Calculations on CHCHCCHCH* → CHCHC* + C2H2* on Mo(110) with RPBE//rev-vdW-DF2 (remark: not checked against measurements) yield a reaction energy (each species adsorbed separately) of -0.75 eV.
With rev-vdW-DF2, we obtain for the reaction CH3C(CH3)CHC(CH3)CH3* → Hdmpd* + H* on Ru(0001) (Hdmpd: 2,4-dimethyl-1,3-pentadiene) (remark: not checked against measurements) a reaction energy (each species adsorbed separately) of -0.53 eV.